ZrPtSe2Te2, bismuth atom occupying a tellurium lattice site (Bi_Te) (next to 2 Pt and 1 Zr) in a sheet, 25% Bi doping
functional: revPBE
remark: doubtful
vacuum work function: 4.85 eV

NiAs-type NiBi, (11-20) surface plane, 10.3 Å thick film
functional: r2SCAN meta-GGA
vacuum work function: 4.32 eV

pyrite-type RuO2, (001) surface plane, 9.6 Å thick film
functional: RPBE
vacuum work function: 4.77 eV
experiment: RuO2 (tetragonal, P42/mnm): work function = 5.2 eV

TiTaAl4 in No. 38, (010) surface plane, 3.9 Å thick film
functional: DFT (PBE)
vacuum work function: 4.16 eV

Pd4Se in P-421c, (001) surface, 5.6 Å film
functional: r2SCAN meta-GGA
vacuum work function: 4.99 eV

BaSn5 in No. 191, (11-20) surface plane, 8.0 Å thick film
functional: DFT-LDA
vacuum work function: 3.87 eV

NiIrSi2 in No. 31, (100) surface plane, 3.4 Å thick film
functional: DFT (PBEsol)
vacuum work function: 4.61 eV

MoSeTe in No. 11, sheet, 2L
functional: DFT-LDA
vacuum work function: 4.95 eV

CoCuSbAs in No. 156, (11-20) surface plane, 7.6 Å thick film
functional: DFT (PBEsol)
vacuum work function: 4.69 eV

MoCr2Si6 in C222, (001) surface, 19.3 Å film
functional: PBE+rVV10L
remark: doubtful
vacuum work function: 4.31 eV

RhAl, (110) film, about 8 Å thick, with iron in place of the outermost aluminum
functional: DFT-LDA
vacuum work function: 4.87 eV

MnP-type PdSn, (010) surface plane, 7.8 Å thick film
functional: DFT (PBEsol)
vacuum work function: 4.48 eV

AuGaS2 in R3m, sheet, 1 layer
functional: revPBE+D3(BJ)
remark: doubtful
vacuum work function: 4.17 eV

CoGa3 in No. 136, (100) surface plane, 12.5 Å thick film
functional: DFT (PBE)
vacuum work function: 4.48 eV

Ta2Nb3CN4 in I4/mmm, (110) surface, 4.4 Å film
functional: DFT (PBE)
vacuum work function: 2.94 eV

PbGe in No. 216, (110) surface plane, 9.1 Å thick film
functional: DFT (PBE)
vacuum work function: 4.31 eV

NiAs, (10-10) film, about 9 Å thick
functional: r²SCAN+rVV10
vacuum work function: 5.05 eV

Sc2In2AlN5 in No. 12, (100) surface plane, 4.6 Å thick film
functional: DFT (PBEsol)
vacuum work function: 4.99 eV

Ni2In3, (0001) film, about 10 Å thick, with gallium in place of the outermost indium
functional: DFT-LDA
vacuum work function: 4.87 eV

Fe2AsI, sheet
functional: DFT-LDA
remark: doubtful
vacuum work function: 5.31 eV

Ti2Pt2AlAs in No. 31, (100) surface plane, 5.8 Å thick film
functional: DFT (PBEsol)
remark: doubtful: the cells may differ in a second way, such as a distortion that only some of them made, so their differences needn't come from the stated change
vacuum work function: 4.37 eV

Mg3Zn2O5 in C2/m, (100) surface, 12.9 Å film
functional: TPSS
vacuum work function: 4.93 eV

L10 AuAg, (110) surface plane, 6.2 Å thick film
functional: DFT (PBE)
vacuum work function: 4.72 eV

Li2AgPd in No. 225, (110) surface plane, 6.3 Å thick film
functional: DFT (PBE)
vacuum work function: 3.55 eV